Computed values

1. 2H-MoTe2 (P63/mmc), point defect K_Mo, sublattice concentration 1/8: rVV10 substitution energy 2.83 eV